First-principles data

MnPd (space group Cmmm) was studied in HSE (remark: not the ground state; doubtful: it relaxed to a cell whose proportions differ from the given one's by over 8%), where its D(E) averaged from about 0.2 eV below to about 0.2 eV above EF equals 0.317 states/eV per atom, its degree of spin polarisation around EF equals -24.95 % and its largest local spin magnetic moment μ_spin equals 4.448 μ_B. Experimentally, MnPd (P4/mmm) has an ordered moment of 4.4 μB (for Mn, neutron diffraction).
Within HSE, trigonal HfZrNbTe6 (space group P3m1) (+1.6% biaxial strain parallel to (0001)) is found to have a D(E) averaged from about 0.2 eV below to about 0.2 eV above EF of 0.344 states/eV per atom.